BaPt(AsO4)2 (P-3) by r2SCAN → volume 14.0 Å³/atom
CuIn5S8 (C2) by r2SCAN → volume 24.9 Å³/atom
MgSiSe3 (No. 14) by r2SCAN+rVV10 shifted to the HSE06 gap → refractive index at 589 nm (at 26° from c) 2.50, refractive index at 589 nm (along b) 2.51, refractive index at 589 nm (at 49° from a) 2.57
BaPd3Bi (Imma) by r2SCAN+rVV10 → width of hyperbolic range 0.00 eV, mean interband ε2 from 800 to 2500 nm 24
LiYI4 (No. 12) by r2SCAN+rVV10 → hole mass (at 9° from a) 0.65 m_e, hole mass (at 9° from the normal to the ab plane) 3.4 m_e, hole mass (along b) 5.4 m_e
Li3AlMo2O6(AsO4)2 (No. 2) by r2SCAN → nearest neighbours (As–O) 1.68 Å, nearest neighbours (Mo–O) 1.71 Å, nearest neighbours (Al–O) 1.86 Å, nearest neighbours (Li–O) 2.01 Å
Yb2S3 (No. 62) by r2SCAN → nearest neighbours (Yb–S) 2.71 Å
AgCuVO4 (I-4) by r2SCAN+U → nearest neighbours (V–O) 1.72 Å, nearest neighbours (Cu–O) 1.93 Å, nearest neighbours (Ag–O) 2.35 Å
U2Nb3Ge4 (No. 62) by r2SCAN → nearest neighbours (Nb–Ge) 2.64 Å, nearest neighbours (Ge–Ge) 2.66 Å, nearest neighbours (U–Ge) 2.87 Å
Ca2FeTeO6 (No. 2) by r2SCAN+U → energy above hull 56 meV/atom, density 4.93 g/cm³, formation energy with spin-orbit coupling -2.273 eV/atom
CoPt3 (No. 65) by r2SCAN → permittivity at 633 nm (ε1) -16, permittivity at 633 nm (ε2) 25
Y3NiGa5 (No. 189) by r2SCAN → states at the Fermi level per eV per atom of its element (Y 4d) 0.40, states at the Fermi level per eV per atom of its element (Ni 3d) 0.17, states at the Fermi level per eV per atom of its element (Ga 4s) 0.014, states at the Fermi level per eV per atom of its element (Ga 4p) 0.13